When one HCl molecule on free-standing monolayer h-BN with a triangular 16-atom hole (ten B and six N) whose 12 rim atoms are replaced by O (the relaxed defect's two sides differ, and one is called the upper, in its physisorption well on the upper side) is calculated with r2SCAN+rVV10, the height of its centre of mass above the sheet's mid-plane is 2.64 Å, the lateral distance of its centre of mass from the defect's centre is 3.80 Å, the angle between the line from the molecule's Cl to its H and the normal that points away from the sheet is 169 degrees, the Bader charge of the molecule is -0.02 e, the shortest distance from the molecule's H to the sheet's O is 2.21 Å and the shortest distance from the molecule's Cl to the sheet's O is 3.27 Å.
When one H2 molecule on free-standing monolayer 1H-WS2 with a vacancy of one W and three of its S neighbours (cut from the upper face) (in its physisorption well on the upper side) is calculated with r2SCAN+rVV10 (remark: the defect has reconstructed, with an atom moved to another site; the molecule can also react with the sheet), the height of its centre of mass above the sheet's mid-plane is 3.33 Å, the lateral distance of its centre of mass from the defect's centre is 1.85 Å, the acute angle between the molecule's axis and the sheet's normal is 77 degrees, the Bader charge of the molecule is -0.01 e, the shortest distance from the molecule's H to the sheet's W is 3.78 Å and the shortest distance from the molecule's H to the sheet's S is 3.24 Å.